First-principles data

| compound | space group | case | theory | remark | principal ¹¹B hyperfine value (smallest in size) [MHz] | principal ¹¹B hyperfine value (middle in size) [MHz] | principal ¹¹B hyperfine value (largest in size) [MHz] | core-polarization part of the isotropic ¹¹B hyperfine coupling [MHz] |
|---|---|---|---|---|---|---|---|---|
| h-BN | P63/mmc | Be on B's site next to C on N's site, at the measured lattice, charge 0, spin 1, about C2v symmetry, nucleus: B with 3 N at 1.44 to 1.45 Å, 3.74 Å from the atom with the most spin, mean of 2 alike | HSE06 | the ground state is unsure; in a test radical the isotropic part was over 25% off the all-electron value | 2.39 | 2.57 | 5.41 | -0.31 |